Calculated properties

TlPtSbO6 (P312) | DFT-PBEsol | DOS near EF (about ±0.2 eV) 0.152 states/eV per atom
monoclinic C1 Ga1 Nb1 Ta1 (Pm, No. 6) | MS2 | DOS near EF (about ±0.2 eV) 0.344 states/eV per atom
monoclinic As4 Ca1 Sr2 Tl2 (C2/m, No. 12) | TASK | DOS near EF (about ±0.2 eV) 0.059 states/eV per atom
orthorhombic Ba1 Co1 P2 Rh4 (Immm, No. 71) | DFT-PBEsol | DOS near EF (about ±0.2 eV) 0.549 states/eV per atom
tetragonal Al2 Co2 Ir1 Rh1 Ti2 (P-4m2, No. 115) | DFT-r2SCAN | DOS near EF (about ±0.2 eV) 0.297 states/eV per atom | spin polarization P close to the Fermi level 99.91 % | largest local spin magnetic moment μ_spin 1.276 μB
tetragonal Pd7 V1 (I4/mmm, No. 139) | vdW-DF3-opt2 (remark: doubtful: the average over energy may be far from the value at the Fermi level itself, and can even change the other way) | DOS near EF (about ±0.2 eV) 1.027 states/eV per atom
cubic Laves phase NbCo2 | LAK (remark: doubtful: the average over energy may be far from the value at the Fermi level itself, and can even change the other way) | DOS near EF (about ±0.2 eV) 1.400 states/eV per atom
cubic Al7 Ti1 (Fm-3m, No. 225) | DFT (LDA) | DOS near EF (about ±0.2 eV) 0.658 states/eV per atom